Calculated properties

Calculations on a Ru atom (in C7H9O3Ru; bonded to 3 C, and to 2 O of the surface) of the adsorbed product of the step O-Ru(EtCp)* + O3 → O-Ru(EtCpO3)* (earlier: Ru(EtCp)(dmpd) binds at O-H and loses dmpd as Hdmpd; dmpd = 2,4-dimethylpentadienyl) on OH-terminated α-cristobalite SiO₂(101) bearing 4.9 single Si–OH groups per square nanometer (coverage 0.61 per nm²) with HSE06 ΔSCF on r2SCAN+rVV10 geometries (remark: its lab check passed, but had no case like this; its calibration, in a metal, may not carry over; the product may have lower forms; about the mean of a spin-split line; less sure for a transition metal in a compound) yield a BE(Ru 3d5/2) relative to E_vac of the surface prior to adsorption (single-line experimental calibration) of 287.00 eV.

Calculations on a surface Ru atom (bonded to 9 Ru, and to 2 C and Mo of the adsorbate; 0.1 Å above the adsorbate-free surface's top heavy atom) beside intact adsorbed Mo(C6H6)2 on bare Ru(0001) (coverage 0.99 per nm²) with r2SCAN ΔSCF on r2SCAN+rVV10 geometries (remark: its lab check passed, but had no case like this; partly dissociated, with a bond stretched by over 18%; at best metastable, as a reacted form is lower) yield a binding energy of the Ru 3d5/2 photoemission line (zero at the Fermi level, calibrated using one measured line) of 279.77 eV, a Ru 3d5/2 binding energy shift relative to the substrate peak of -0.23 eV, a Ru 3d5/2 BE shift from the substrate line (initial-state part only) of -0.19 eV and a final-state contribution to the Ru 3d5/2 core-level shift relative to the substrate peak of -0.04 eV.